Simulation summary

[r²SCAN] Th2GaAs in R-3m, rhombohedral: density = 9.02 g/cm³, energy above competing phases = 109 meV/atom, cohesive energy = 5.39 eV/atom, states at Fermi level = 0.30 per eV per atom
[r²SCAN] LiPa9 in C2/m: density = 14.27 g/cm³, energy above competing phases = 32 meV/atom, cohesive energy = 5.86 eV/atom, states at Fermi level = 1.99 per eV per atom
[GGA-PBE] CsCu3Au6 in Cmmm, orthorhombic: energy of formation = -0.04 eV per atom
[HSE06] GaTeCl in Pnnm: computed least direct gap = 3.16 eV
[HSE06] LiBaHTe in P3m1, trigonal: computed band gap = 3.16 eV
[r²SCAN+rVV10] tantalum oxydichloride (TaOCl2) in C2/m, monoclinic, (100)-oriented surface: semilocal ionisation energy = 5.97 eV, semilocal electron affinity = 4.83 eV
[VASP (PBEsol with hybrid band edges)] 4H-SiC crystal grown in hydrogen (10^−0.5 bar, 2200 °C, anion share 1) with Al incorporated at 10^20.4 cm⁻³ (remark: hydrogen from H2 or its compound with the anion, whichever gives it the lower chemical potential): log10 of the holes per cm³ = 18.08, acceptor level = 0.354 eV, supersaturation = 0.0354 eV
[r²SCAN] DyZrGa6 in Fm-3m, cubic, interstitial H (H_i) (remark: 4f moments left out): binding energy of one added H atom = -0.88 eV, volume that one added H atom takes up = 5.2 Å³, change of the cell's net moment with one H atom added = 0.00 μB